{"formula": "Pb3Fe2Mn", "sg": "Cmmm", "xc": "GGA-PBEsol", "bulk modulus [GPa]": 81}